Computed values

HSE06 run on Pb8Cd2SeS5Te4 (Cm, #8) (remark: doubtful: the cells may differ in a second way, such as a distortion that only some of them made, so their differences needn't come from the stated change) finished: excess enthalpy over a mechanical mixture of R-3m Pb4CdSe3Te2 and R-3m Pb4CdS3Te2 = -2.085 meV atom⁻¹